Computed values

compound	space group	system	theory	remark	result
Hf1 O4 Zr1	No. 7	Al replacing Zr complexed with Ta replacing Hf, polar orthorhombic phase, Hf and Zr in alternate (001) planes, charge +1, spin 1/2, about C1 symmetry, nucleus: Zr with 7 O at 2.04 to 2.30 Å, 3.67 Å from the atom with the most spin	PBEsol on HSE06 geometries	a lower, rearranged state exists	Voronoi spin population of the atom 0.000 electrons
Ga1 P1	-	Te replacing P complexed with the H interstitial, charge +1, spin 1/2, about Cs symmetry, nucleus: P with 4 Ga at 2.36 to 2.37 Å, 2.36 Å from the atom with the most spin, mean of 2 alike	DD-PBE0 on HSE06 geometries	this charge is never the stable one; the isotropic part lacks core polarization	A_iso(³¹P) 62.1 MHz; axial hyperfine parameter b of phosphorus-31 (with A∥ = a + 2b) 11.3 MHz
amorphous Ga-Zn-O with Ga:Zn = 1:1	-	O atom (of a hydroxyl; neighbours Zn at 1.92 Å (which has 4 O), Zn at 2.11 Å (4 O), Zn at 2.21 Å (4 O); H at 0.976 Å; 0.98 Å from the defect) at interstitial H (charge +1; as a hydroxyl; nearest metals Zn at 2.4 Å, Zn at 2.4 Å, Zn at 2.4 Å, Zn at 2.7 Å and Ga at 2.7 Å)	HSE06 on r2SCAN geometries	such values missed their lab check; a learned potential made the glass	C_Q(¹⁷O) -6.06 MHz; η (EFG) 0.77
am-Ga2O3	-	Ga atom (bonded to 5 O; 3.94 Å from the defect) at an O vacancy holding one H (charge +1; as H on metal; the missing O was bonded to 3 Ga; nearest metals Ga at 1.9 Å, Ga at 2.0 Å, Ga at 2.4 Å, Ga at 2.8 Å and Ga at 3.6 Å)	HSE06 on r2SCAN geometries	such values missed their lab check; a learned potential made the glass	C_Q(⁷¹Ga) 13.8 MHz